Simulation summary

PET-OMAD-S (machine-learned potential) predicts that ZrAuIn (space group Cmcm) has a Debye characteristic temperature from elastic data of 218.2 K.